BaRhZn3 (Pm-3m) / r²SCAN / number of electrons in occupied 5p states per Ba atom 6.0 / centre of gravity of the occupied Ba 5p states with respect to the Fermi energy -14.13 eV / number of electrons in occupied 4d states per Rh atom 8.9 / centre of gravity of the occupied Rh 4d states with respect to the Fermi energy -2.38 eV / number of electrons in occupied 3d states per Zn atom 10 / centre of gravity of the occupied Zn 3d states with respect to the Fermi energy -7.03 eV
Ta3Mo3N4 (P4mm, #99) / r²SCAN / number of electrons in occupied 5d states per Ta atom 3.3 / centre of gravity of the occupied Ta 5d states with respect to the Fermi energy -4.18 eV / number of electrons in occupied 4d states per Mo atom 4.9 / centre of gravity of the occupied Mo 4d states with respect to the Fermi energy -3.04 eV / number of electrons in occupied 2p states per N atom 4.1 / centre of gravity of the occupied N 2p states with respect to the Fermi energy -6.17 eV
C8H14Cl2N2O2Pd (P-1, #2) / r2SCAN+rVV10 / number of electrons in occupied 2p states per C atom 2.7 / band center ε_2p − E_VBM of occupied C states -5.64 eV / number of electrons in occupied 2p states per O atom 4.4 / band center ε_2p − E_VBM of occupied O states -5.39 eV / number of electrons in occupied 3p states per Cl atom 5.5 / band center ε_3p − E_VBM of occupied Cl states -1.79 eV
Sc7Pd2Te2 (Imm2, #44) / r²SCAN / number of electrons in occupied 5p states per Te atom 4.6 / centre of gravity of the occupied Te 5p states with respect to the Fermi energy -4.36 eV
CsRb2GdF6 (C2/m, #12) / r²SCAN / number of electrons in occupied 5p states per Cs atom 5.9 / band center ε_5p − E_VBM of occupied Cs states -5.17 eV / number of electrons in occupied 4p states per Rb atom 6.0 / band center ε_4p − E_VBM of occupied Rb states -7.85 eV / number of electrons in occupied 5d states per Gd atom 1.0 / band center ε_5d − E_VBM of occupied Gd states -1.94 eV
YAM (Y4Al2O9) / r²SCAN / number of electrons in occupied 4d states per Y atom 1.1 / band center ε_4d − E_VBM of occupied Y states -2.01 eV / number of electrons in occupied 3p states per Al atom 0.7 / band center ε_3p − E_VBM of occupied Al states -2.69 eV / number of electrons in occupied 2p states per O atom 5.0 / band center ε_2p − E_VBM of occupied O states -1.56 eV
YSc2Rh (Immm) / r²SCAN / number of electrons in occupied 4d states per Y atom 2.1 / centre of gravity of the occupied Y 4d states with respect to the Fermi energy -1.71 eV / number of electrons in occupied 3d states per Sc atom 1.8 / centre of gravity of the occupied Sc 3d states with respect to the Fermi energy -1.33 eV / number of electrons in occupied 4d states per Rh atom 8.4 / centre of gravity of the occupied Rh 4d states with respect to the Fermi energy -2.77 eV
Hf3MnAl3Ge2 (P-62m) / r²SCAN / number of electrons in occupied 5d states per Hf atom 3.1 / centre of gravity of the occupied Hf 5d states with respect to the Fermi energy -2.88 eV / number of electrons in occupied 3d states per Mn atom 6.1 / centre of gravity of the occupied Mn 3d states with respect to the Fermi energy -1.63 eV / number of electrons in occupied 3p states per Al atom 2.2 / centre of gravity of the occupied Al 3p states with respect to the Fermi energy -4.24 eV
TbCoC2 (Amm2, #38) / r²SCAN / number of electrons in occupied 5d states per Tb atom 2.0 / centre of gravity of the occupied Tb 5d states with respect to the Fermi energy -3.85 eV / number of electrons in occupied 3d states per Co atom 7.8 / centre of gravity of the occupied Co 3d states with respect to the Fermi energy -1.83 eV / number of electrons in occupied 2p states per C atom 3.3 / centre of gravity of the occupied C 2p states with respect to the Fermi energy -5.13 eV
MnAl2Te4 (Pnma, #62) / r2SCAN+rVV10 / number of electrons in occupied 3d states per Mn atom 5.4 / band center ε_3d − E_VBM of occupied Mn states -3.43 eV / number of electrons in occupied 3p states per Al atom 1.8 / number of electrons in occupied 5s states per Te atom 1.7 / band center ε_5s − E_VBM of occupied Te states -11.47 eV / number of electrons in occupied 5p states per Te atom 4.5
Zr4BiSbAs2 (P-6m2, #187) / r²SCAN / number of electrons in occupied 4d states per Zr atom 3.1 / centre of gravity of the occupied Zr 4d states with respect to the Fermi energy -2.62 eV / number of electrons in occupied 6s states per Bi atom 1.6 / centre of gravity of the occupied Bi 6s states with respect to the Fermi energy -11.25 eV / number of electrons in occupied 6p states per Bi atom 3.6 / centre of gravity of the occupied Bi 6p states with respect to the Fermi energy -2.84 eV
Sr2Sb2O2Se3 (C2/m) / r²SCAN / number of electrons in occupied 5s states per Sb atom 1.7 / band center ε_5s − E_VBM of occupied Sb states -8.27 eV / number of electrons in occupied 5p states per Sb atom 1.9 / band center ε_5p − E_VBM of occupied Sb states -4.29 eV / number of electrons in occupied 2p states per O atom 5.2 / band center ε_2p − E_VBM of occupied O states -4.01 eV
Fe2Ni8As (C2/m, #12) / r²SCAN / number of electrons in occupied 4p states per As atom 3.9 / centre of gravity of the occupied As 4p states with respect to the Fermi energy -5.57 eV
GdCrB4 (Pbam, #55) / r²SCAN / number of electrons in occupied 2p states per B atom 2.5 / centre of gravity of the occupied B 2p states with respect to the Fermi energy -4.27 eV
Y2Mg3Cu (P6_3/mmc, #194) / r²SCAN / number of electrons in occupied 4d states per Y atom 2.4 / centre of gravity of the occupied Y 4d states with respect to the Fermi energy -1.34 eV / number of electrons in occupied 3d states per Cu atom 9.8 / centre of gravity of the occupied Cu 3d states with respect to the Fermi energy -2.80 eV
La2ScIr4Ga3 (P-4m2, #115) / r²SCAN / number of electrons in occupied 5d states per La atom 2.0 / centre of gravity of the occupied La 5d states with respect to the Fermi energy -2.85 eV / number of electrons in occupied 4f states per La atom 0.2 / centre of gravity of the occupied La 4f states with respect to the Fermi energy -2.01 eV / number of electrons in occupied 3d states per Sc atom 1.8 / centre of gravity of the occupied Sc 3d states with respect to the Fermi energy -2.51 eV
Sc3CuIn3Si2 (P-62m, #189) / r²SCAN / number of electrons in occupied 5p states per In atom 2.4 / centre of gravity of the occupied In 5p states with respect to the Fermi energy -3.85 eV / number of electrons in occupied 3p states per Si atom 3.2 / centre of gravity of the occupied Si 3p states with respect to the Fermi energy -3.24 eV
Mn20Si12C (P2/m, #10) / r²SCAN / number of electrons in occupied 3d states per Mn atom 5.9 / centre of gravity of the occupied Mn 3d states with respect to the Fermi energy -2.48 eV / number of electrons in occupied 3p states per Si atom 3.1 / centre of gravity of the occupied Si 3p states with respect to the Fermi energy -4.35 eV / number of electrons in occupied 2p states per C atom 3.4 / centre of gravity of the occupied C 2p states with respect to the Fermi energy -5.02 eV
C8H6Mn2O6S3 (P2_1/m, #11) / r2SCAN+rVV10 / number of electrons in occupied 3d states per Mn atom 6.0 / band center ε_3d − E_VBM of occupied Mn states -1.35 eV / number of electrons in occupied 1s states per H atom 0.6 / band center ε_1s − E_VBM of occupied H states -5.76 eV / number of electrons in occupied 2p states per C atom 2.5 / band center ε_2p − E_VBM of occupied C states -5.56 eV
Mn2CrVSe6 (R3, #146) / r²SCAN / number of electrons in occupied 3d states per Mn atom 5.3 / centre of gravity of the occupied Mn 3d states with respect to the Fermi energy -3.59 eV / number of electrons in occupied 3d states per Cr atom 4.7 / centre of gravity of the occupied Cr 3d states with respect to the Fermi energy -2.43 eV / number of electrons in occupied 3d states per V atom 3.7 / centre of gravity of the occupied V 3d states with respect to the Fermi energy -1.66 eV
Ti4PdAu (P4/mmm) / r²SCAN / number of electrons in occupied 3d states per Ti atom 2.9 / centre of gravity of the occupied Ti 3d states with respect to the Fermi energy -1.50 eV / number of electrons in occupied 4d states per Pd atom 9.2 / centre of gravity of the occupied Pd 4d states with respect to the Fermi energy -4.11 eV / number of electrons in occupied 5d states per Au atom 9.6 / centre of gravity of the occupied Au 5d states with respect to the Fermi energy -5.37 eV
In5Ga5Bi (P-6m2) / r²SCAN / number of electrons in occupied 5s states per In atom 1.4 / centre of gravity of the occupied In 5s states with respect to the Fermi energy -4.32 eV / number of electrons in occupied 5p states per In atom 1.5 / number of electrons in occupied 4s states per Ga atom 1.2 / centre of gravity of the occupied Ga 4s states with respect to the Fermi energy -5.74 eV / number of electrons in occupied 4p states per Ga atom 2.0
Ba2InSnO6 (Fm-3m, #225) / r²SCAN / number of electrons in occupied 5s states per Sn atom 0.6 / centre of gravity of the occupied Sn 5s states with respect to the Fermi energy -6.06 eV / number of electrons in occupied 5p states per Sn atom 0.9 / centre of gravity of the occupied Sn 5p states with respect to the Fermi energy -3.39 eV / number of electrons in occupied 2p states per O atom 5.1 / centre of gravity of the occupied O 2p states with respect to the Fermi energy -1.46 eV
YSc5Al6 (Immm, #71) / r²SCAN / number of electrons in occupied 4d states per Y atom 2.5 / centre of gravity of the occupied Y 4d states with respect to the Fermi energy -2.30 eV / number of electrons in occupied 3d states per Sc atom 2.0 / centre of gravity of the occupied Sc 3d states with respect to the Fermi energy -1.88 eV / number of electrons in occupied 3p states per Al atom 2.3 / centre of gravity of the occupied Al 3p states with respect to the Fermi energy -2.68 eV